Simulation summary

r2SCAN+rVV10 run on Cr₂Se₃S (P3m1), at a temperature of 600 K finished: ω at 50% κ_ph accumulation (100 nm grains) = 79 cm-1, ω at 90% κ_ph accumulation (100 nm grains) = 127 cm-1
r²SCAN run on Ca₂NH (Fd3̄m), at a temperature of 600 K finished: ω at 50% κ_ph accumulation (100 nm grains) = 89 cm-1, ω at 90% κ_ph accumulation (100 nm grains) = 254 cm-1
r2SCAN+rVV10 run on ZnBeTe2 (Cm), at 600 K finished: ω at 50% κ_ph accumulation (100 nm grains) = 58 cm-1, ω at 90% κ_ph accumulation (100 nm grains) = 111 cm-1
r²SCAN run on VPdSrO₅ (P1̄), at a temperature of 600 K finished: ω at 50% κ_ph accumulation (100 nm grains) = 66 cm-1, ω at 90% κ_ph accumulation (100 nm grains) = 467 cm-1